Simulation summary

compound	space group	theory	net moment [μB/atom]
SrMnNO2	P4/mmm	AM05	0.37